With r2SCAN meta-GGA, we obtain for Fr2CsK3Br6 in #12 a static ε_r of 5.3.
Calculations on Mo2AlC in R-3m (on the lattice of Ti2AlC) with HSE06 hybrid DFT yield a lowest optical phonon frequency at Γ (imaginary shown as negative) of 126.8 cm^-1.